Simulation summary

Q: What does GGA-PBEsol give for HgAcO$_{6}$I [P312]?
A: The orientationally averaged electronic relative permittivity ε$_{r}$,∞ is 4.260, the mean long-wavelength refractive index is 2.064 and the birefringence Δn (n$_{e}$ − n$_{o}$) is -0.156.

Task: estimate the r2SCAN meta-GGA result for Y$_{4}$Te$_{3}$Se$_{2}$S$_{2}$ [C2].
Answer: orientationally averaged electronic relative permittivity ε$_{r}$,∞ 7.445 and mean long-wavelength refractive index 2.729

Task: estimate the r2SCAN meta-GGA result for SrRaO$_{2}$ [R$\bar{3}$m].
Answer: orientationally averaged electronic relative permittivity ε$_{r}$,∞ 3.803, mean long-wavelength refractive index 1.950 and birefringence Δn (n$_{e}$ − n$_{o}$) -0.006

Q: What does r2SCAN+D3(BJ)-ATM give for HfMgSiO$_{5}$ [Cc] (at a pressure of 12 GPa)?
A: The orientationally averaged electronic relative permittivity ε$_{r}$,∞ is 3.261 and the mean long-wavelength refractive index is 1.806.

Task: estimate the GGA-PBEsol result for AgAl2CuTe4 [I-42m] (remark: doubtful).
Answer: orientationally averaged electronic relative permittivity ε$_{r}$,∞ 9.939 and mean long-wavelength refractive index 3.153

In experiments on NH4Cl (CsCl type, Pm-3m), the electronic permittivity is 2.62. In experiments on NH4Cl (solid, Pm-3m), the refractive index is 1.642 (at 589 nm, cubic).
Q: What does GGA-PBEsol give for NH$_{4}$Cl phase III?
A: The orientationally averaged electronic relative permittivity ε$_{r}$,∞ is 2.954, the mean long-wavelength refractive index is 1.719 and the birefringence Δn (n$_{e}$ − n$_{o}$) is 0.000.

Q: What does DFT-LDA give for BiTlMgCl$_{6}$ [P312] (+2.4% equibiaxial strain in (11$\bar{2}$0))?
A: The orientationally averaged electronic relative permittivity ε$_{r}$,∞ is 3.495 and the mean long-wavelength refractive index is 1.869.

Task: estimate the GGA-PBEsol result for Ta$_{2}$SrBa$_{3}$O$_{9}$ [P6$_{3}$/m].
Answer: orientationally averaged electronic relative permittivity ε$_{r}$,∞ 4.018, mean long-wavelength refractive index 2.004 and birefringence Δn (n$_{e}$ − n$_{o}$) -0.107

Task: estimate the GGA-PBEsol result for Cs4Cu4TeSe3 [Cm].
Answer: orientationally averaged electronic relative permittivity ε$_{r}$,∞ 4.680 and mean long-wavelength refractive index 2.163

Task: estimate the r2SCAN meta-GGA result for LuFr$_{3}$F$_{6}$ [I4/m].
Answer: orientationally averaged electronic relative permittivity ε$_{r}$,∞ 2.303, mean long-wavelength refractive index 1.518 and birefringence Δn (n$_{e}$ − n$_{o}$) 0.011

Task: estimate the r2SCAN meta-GGA result for Zn$_{3}$Cd$_{2}$MgSe$_{6}$ [P3m1] (at the lattice parameters of MgCd$_{2}$Zn$_{3}$S$_{6}$).
Answer: orientationally averaged electronic relative permittivity ε$_{r}$,∞ 6.030 and mean long-wavelength refractive index 2.455

Task: estimate the r2SCAN+D4 result for InCd$_{2}$NaSe$_{2}$S$_{2}$ [Fmm2].
Answer: orientationally averaged electronic relative permittivity ε$_{r}$,∞ 5.238 and mean long-wavelength refractive index 2.289

Task: estimate the DFT-LDA result for PdRaO$_{3}$ [P6$_{3}$mc].
Answer: orientationally averaged electronic relative permittivity ε$_{r}$,∞ 5.628 and mean long-wavelength refractive index 2.372

Task: estimate the r2SCAN+D3(BJ) result for SrBa$_{3}$I$_{4}$Br$_{4}$ [Pm].
Answer: orientationally averaged electronic relative permittivity ε$_{r}$,∞ 3.807 and mean long-wavelength refractive index 1.951

Experiment gives CdS (F-43m) an electronic permittivity of 5.27 (zincblende) and a refractive index of 2.5 (hawleyite, at 589 nm).
Q: What does DFT-LDA give for zinc-blende CdS [F$\bar{4}$3m] (remark: doubtful)?
A: The orientationally averaged electronic relative permittivity ε$_{r}$,∞ is 6.616 and the mean long-wavelength refractive index is 2.572.

Q: What does GGA-PBEsol give for Zn$_{5}$SeTe$_{4}$ [I$\bar{4}$] (remark: doubtful)?
A: The orientationally averaged electronic relative permittivity ε$_{r}$,∞ is 8.814, the lattice thermal conductivity at room temperature, averaged over x, y and z is 11.71 W/(m K), the basal-plane (⊥ c) lattice thermal conductivity at room temperature is 11.57 W/(m K), the lattice contribution to the c-axis thermal conductivity at room temperature is 12.01 W/(m K), the mean phonon thermal conductivity κ$_{ph}$ at room temperature, excluding phonon-isotope scattering is 12.01 W/(m K) and the mean long-wavelength refractive index is 2.969.

Task: estimate the r2SCAN meta-GGA result for Mg$_{4}$Ca$_{2}$Te$_{3}$S$_{3}$ [C2/m].
Answer: orientationally averaged electronic relative permittivity ε$_{r}$,∞ 5.764 and mean long-wavelength refractive index 2.401

Task: estimate the GGA-PBEsol result for In$_{2}$BaTe$_{4}$ [P4/nbm] (remark: doubtful).
Answer: orientationally averaged electronic relative permittivity ε$_{r}$,∞ 9.243, lattice thermal conductivity at room temperature, averaged over x, y and z 1.191 W/(m K), basal-plane (⊥ c) lattice thermal conductivity at room temperature 0.951 W/(m K), lattice contribution to the c-axis thermal conductivity at room temperature 1.672 W/(m K), mean phonon thermal conductivity κ$_{ph}$ at room temperature, excluding phonon-isotope scattering 1.198 W/(m K) and mean long-wavelength refractive index 3.040

In experiments on ZnO (P63mc), the thermal conductivity is 54 W/(m K) (single crystal, along c, 300 K) and the refractive index is 2.01 (at 633 nm). In experiments on ZnO (wurtzite, P63mc), the electronic permittivity is 3.75, the thermal conductivity is 0.54 W/(cm K) (300 K) and the thermal conductivity is 60 W/(m K) (in the basal plane).
Task: estimate the r2SCAN meta-GGA result for BCT-ZnO (remark: doubtful).
Answer: orientationally averaged electronic relative permittivity ε$_{r}$,∞ 4.202, lattice thermal conductivity at room temperature, averaged over x, y and z 26.38 W/(m K), basal-plane (⊥ c) lattice thermal conductivity at room temperature 24.72 W/(m K), lattice contribution to the c-axis thermal conductivity at room temperature 29.70 W/(m K), mean phonon thermal conductivity κ$_{ph}$ at room temperature, excluding phonon-isotope scattering 28.21 W/(m K) and mean long-wavelength refractive index 2.050

Task: estimate the r2SCAN meta-GGA result for Sr$_{3}$BaS$_{4}$ [Cmmm].
Answer: orientationally averaged electronic relative permittivity ε$_{r}$,∞ 4.316 and mean long-wavelength refractive index 2.077

Task: estimate the GGA-PBEsol result for Al$_{2}$CdSe$_{3}$Te [P1].
Answer: orientationally averaged electronic relative permittivity ε$_{r}$,∞ 6.986 and mean long-wavelength refractive index 2.643

Q: What does r2SCAN meta-GGA give for CsYSnCl6 [P312] (-2.25% biaxial strain in the (0001) plane)?
A: The orientationally averaged electronic relative permittivity ε$_{r}$,∞ is 2.721, the mean long-wavelength refractive index is 1.650 and the birefringence Δn (n$_{e}$ − n$_{o}$) is -0.147.

Task: estimate the r2SCAN meta-GGA result for CuPbAsO4 [P-1] (+0.75% biaxial strain in the (001) plane) (remark: doubtful: a label or description may not fit the structure that was computed).
Answer: orientationally averaged electronic relative permittivity ε$_{r}$,∞ 4.267

Q: What does AK13 give for SnHfSiGeO7 [P1] (-2.4% uniaxial strain along [001])?
A: The orientationally averaged electronic relative permittivity ε$_{r}$,∞ is 3.712 and the mean long-wavelength refractive index is 1.927.

Q: What does r2SCAN meta-GGA give for Zn4Se3Te [I-42m]?
A: The orientationally averaged electronic relative permittivity ε$_{r}$,∞ is 6.819 and the mean long-wavelength refractive index is 2.611.

Q: What does r2SCAN meta-GGA give for BeK$_{2}$Rb$_{2}$P$_{2}$ [R3m]?
A: The orientationally averaged electronic relative permittivity ε$_{r}$,∞ is 4.020 and the mean long-wavelength refractive index is 2.005.

Q: What does AK13 give for NaCsAsH [P3m1]?
A: The orientationally averaged electronic relative permittivity ε$_{r}$,∞ is 3.409 and the mean long-wavelength refractive index is 1.847.

Q: What does GGA-PBEsol give for PbInNaO$_{4}$ [I$\bar{4}$] (remark: doubtful)?
A: The orientationally averaged electronic relative permittivity ε$_{r}$,∞ is 4.104 and the mean long-wavelength refractive index is 2.026.

Task: estimate the AK13 result for CdZn3Te4 [P-4m2].
Answer: orientationally averaged electronic relative permittivity ε$_{r}$,∞ 6.926 and mean long-wavelength refractive index 2.632

Q: What does GGA-PBEsol give for Ba$_{4}$SeS$_{2}$Te [Pmmm]?
A: The orientationally averaged electronic relative permittivity ε$_{r}$,∞ is 5.481 and the mean long-wavelength refractive index is 2.341.

Q: What does GGA-PBEsol give for AlGa$_{3}$P$_{2}$As$_{2}$ [R3m] (+3% equibiaxial strain in (11$\bar{2}$0)) (remark: doubtful)?
A: The orientationally averaged electronic relative permittivity ε$_{r}$,∞ is 11.87 and the mean long-wavelength refractive index is 3.445.

Task: estimate the r2SCAN meta-GGA result for ZnCdS$_{2}$ [Cm].
Answer: orientationally averaged electronic relative permittivity ε$_{r}$,∞ 5.502 and mean long-wavelength refractive index 2.346